We ran LDA on the neutral point defect Li$_\text{i}$ in aluminum chloride [R$\bar{3}$, no. 148] (supercell of 32 atoms, under aluminum-rich conditions) (remark: doubtful: it includes the strain energy of another functional's geometry) and found that its formation energy is 0.5 eV.

When the neutral point defect V$_\text{Se}$ (site 3 of 6) in TaMo$_{3}$Se$_{6}$Te$_{2}$ [Cm, no. 8] (pure-element reservoirs, 24-atom supercell) is calculated with rev-vdW-DF2 (remark: doubtful: it includes the strain energy of another functional's geometry), the formation energy is 2.8 eV.

We ran MACE-MPA-0 (machine-learned potential) on a neutral Au vacancy (site 6 of 7) in MnAu14Ge [Amm2] (32-atom cell, from the pure elements) and found that its formation energy is 0.5 eV.

We ran PBEsol on the neutral point defect Al$_\text{Y}$ in YPd$_{2}$Al [P6$_{3}$/mmc, no. 194] (pure-element reservoirs, 32-atom supercell) and found that its formation energy is 1.3 eV.

When the neutral point defect V$_\text{Mg}$ in MgZr$_{2}$Rh [P4mm, no. 99] (pure-element reservoirs, 32-atom supercell) is calculated with PBEsol, the formation energy is 2.4 eV.

When the neutral point defect Ca$_\text{Ba}$ (site 1 of 5) in Ba$_{5}$Ca [Amm2, no. 38] (supercell of 36 atoms, under calcium-rich conditions) is calculated with r²SCAN+SOC (remark: doubtful: it includes the strain energy of another functional's geometry), the formation energy is 0.1 eV.

When the neutral point defect V$_\text{Si}$ in Ca$_{2}$PtSi [R3m, no. 160] (pure-element reservoirs, 28-atom supercell) is calculated with PET-OMat-S (machine-learned potential), the formation energy is 1.5 eV.

When a neutral Ag-on-In antisite in AgInBi [F-43m] (24-atom cell, from the pure elements) is calculated with HSE06 (remark: doubtful: it includes the strain energy of another functional's geometry), the formation energy is 0.1 eV.